First-principles data

Hg3Ge2O5 (C2, #5) was studied in r2SCAN meta-GGA, where its magnetic moment equals 0.00 μB per atom.

AlB2P3O12 (C2, #5) was studied in r2SCAN meta-GGA, where its static k value equals 4.5.

Within r2SCAN meta-GGA, layered perovskite K2ZnF4 is found to have a static k value of 7.3.

LiSbF6 (R-3) was studied in r2SCAN meta-GGA, where its static k value equals 4.9.